First-principles data

We ran a calculation of the electrons' pair interaction (RPA screening on LDA's bands, with Morel-Anderson retardation) on Ba4PbBi5 in C2/m and found that its Coulomb pseudopotential μ* for a phonon energy of 25 meV is 0.11.